Simulation summary

With r2SCAN, we obtain for a Si vacancy with added H near the interface of SiO2 on Si(001) (model 3) (d_int = 3.4 Å (in Si, from interface #1)) (remark: one site in one model; one charge is only metastable; includes a wider rearrangement of the stack; its rebonding leaves an atom further out short of a bond; the same calculation in HSE06 missed its lab check) a +1/0 CTL with respect to the VBM of Si of -0.17 eV. Calculations on oxygen vacancy near the HfO2/Si(001) interface (2.7 Å into the amorphous HfO2 from interface 1, the upper (001) face of silicon against HfO2) with TASK (remark: one site in one model; one charge is only metastable; the same calculation in HSE06 missed its lab check) yield a +1/0 CTL with respect to the VBM of Si of 1.28 eV. Calculations on interstitial O near the interface of HfO2/SiO2 on Si(110) (in a-SiO2 at a distance of 0.7 Å from interface 1, where the upper Si(110) surface meets SiO2, attached to 2 Si when q = 0 and 2 Si when q = -2) with HISS (remark: one site in one model; one charge is only metastable; its rebonding leaves an atom further out short of a bond; the defect moves or rebonds away from this site; its depth differs with its charge; the same calculation in HSE06 missed its lab check) yield a 0/-1 CTL with respect to the VBM of Si of 4.65 eV and a 0/-2 CTL with respect to the VBM of Si of 3.01 eV. With HISS, we obtain for H_i close to the Si(111)–Si3N4 boundary (d = 2.4 Å into Si from interface 2, 1-fold Si coordination for q = +1, 1-fold for q = -1) (remark: one site in one model; a metastable level in HSE06; the same calculation in HSE06 missed its lab check) a 0/-1 CTL with respect to the VBM of Si of 1.37 eV.